DFT results

β-SiC, La_Si center, charge -1
functional: DFT-r2SCAN
isotropic on-site force constant of La: 20.0 eV/Å²